stannite Cu2HgGeS4 in I-42m, no. 121, uniaxial strain ∥ [110]: -1.5%
functional: PBEsol
ΔE vs. the undeformed cell: 1.184 meV/atom
uniaxial stress σ (positive in tension): -1.299 GPa

In3Ga4P6As in R3m, no. 160, +3% isotropic strain within the (0001) plane
functional: HSE06
calculated band gap E_g: 1.13 eV